DFT results

Cs2PbF6 (P-3m1)
functional: HSE06
volume per atom: 20.8 Å³/atom

Au7CuAl2(100) (I4/mmm), 6.2-Å-thick slab
functional: SG4
workfunction: 4.61 eV

Sc6FeSe2 (P-62m), (10-10) surface, 12.7 Å film
functional: r2SCAN
computed band gap: 0.00 eV

HfCuSiAs (P4/nmm)
functional: r2SCAN+SOC
enthalpy of formation: -0.59 eV/atom

Ir3Ge (I4/mcm)
functional: r2SCAN
N(E) within ~0.4 eV of EF: 0.572 states/eV per atom

RhPtSi (F-43m), Au substituting for Pt, 1 in 8
functional: optB88-vdW
remark: doubtful: it includes the strain energy of another functional's geometry
substitution energy E_sub: 0.97 eV

Ta2V3W (R-3m), neutral point defect Ta_{V}, 24-atom supercell, elemental reference states
functional: r2SCAN
formation energy: 0.56 eV

YRuSn2, (001)-oriented film, ca. 11 Å thick, in the ordered crystal's own setting
functional: WC
computed band gap: 0.00 eV

Sr3Ag9In2 (C2/m), Ba substituting for Sr (18-fold site), 1 in 6
functional: r2SCAN
a: 15.09 angstrom
b-axis length: 9.649 angstrom
cell length c: 4.789 angstrom
average of the 18 shortest interatomic distances from the doping site: 3.712 angstrom
volume change per atom: 0.832 %

Fe2Pt, (001) film, about 11 Å thick
functional: PBEsol+DMFT
largest persistent d-electron local moment in the paramagnet: 2.624 μ_B
maximum equal-time d-shell moment: 2.837 μ_B

TaIr (P4/mmm), neutral H interstitial, 32-atom cell
functional: r2SCAN
N(E) within ~0.4 eV of EF: 0.671 states/eV per atom

La8Ir3(0001) (R-3), 8.1-Å-thick slab
functional: BLYP
N(E) within ~0.2 eV of EF: 1.057 states/eV per atom

Mg2MoPd9 (P4/mmm), point defect Zn_{Mg}, 1/8 substitution
functional: optPBE-vdW
remark: doubtful: it includes the strain energy of another functional's geometry
substitution energy E_sub: 0.74 eV

La8Ge3AsTe4 (R-3m), neutral Te vacancy (site 1 of 2), 32-atom cell, from the pure elements
functional: r2SCAN
formation energy: 4.66 eV

VIr3 (Pm-3m), point defect W_{V}, 1/8 substitution
functional: HSE06
N(E) within ~0.4 eV of EF: 0.358 states/eV per atom

tetragonal BaMoO4, point defect Mg_{Mo}, 1/4 substitution
functional: HSE06
remark: doubtful: the result may owe much to the strain of another method's geometry
computed widest DOS gap near the Fermi level EF: 2.382 eV
computed electronic gap between occupied and empty levels: 2.382 eV
net spin magnetisation per cell: 2 μ_B
largest single-site spin moment (m_max): 0.500 μ_B
expt.: undoped BaMoO4 (scheelite, I41/a): optical gap 4.47 eV (powder, ball-milled 30 min at 850 rpm, crystallite size 27 nm, UV-Vis absorption)